Simulation summary

## monoclinic HfSTe in P2/m, #10, two-dimensional crystal, 4-layer stack
HSE06+D3(BJ) results
remark: doubtful
WF: 4.97 eV